Computed values

When Sc_Ti (site 1 of 3) in WTi₃Si₄ (space group Pmm2) (substituted fraction x = 1/12) is calculated with DFT (r2SCAN), the density of states within about 0.4 eV of the Fermi level is 0.520 states/eV per atom. We ran DFT (PBE) on FeTeS (space group P2₁/c) (remark: doubtful) and found that its density of states within about 0.4 eV of the Fermi level is 0.536 states/eV per atom. We ran DFT (PBEsol) on Zn_Cu in ZrCu₂Cd (space group Fm3̄m) (substituted fraction x = 1/16) and found that its density of states within about 0.4 eV of the Fermi level is 0.368 states/eV per atom. We ran DFT (PBEsol) on Ga_Si in orthorhombic PdSi (doped with 6.25% gallium) and found that its density of states within about 0.4 eV of the Fermi level is 0.269 states/eV per atom. When Bi_Sn in Au₂ZnSnTe₄ (space group I4̄2m) (substituted fraction x = 1/4) is calculated with DFT (PBEsol), the density of states within about 0.4 eV of the Fermi level is 0.288 states/eV per atom. We ran r2SCAN+SOC on SrGaAl2Si (space group P-3m1) and found that its density of states within about 0.4 eV of the Fermi level is 0.295 states/eV per atom. We ran PW91 on N_C (site 4 of 4) in NbSi₃C₄ (space group P3m1) (doped with 25% nitrogen) and found that its density of states within about 0.4 eV of the Fermi level is 0.218 states/eV per atom. We ran DFT (r2SCAN) on neutral V_Ti in ZrTi₂N₃ (space group P3̄m1) (periodic cell with 24 atoms) and found that its density of states within about 0.4 eV of the Fermi level is 0.341 states/eV per atom.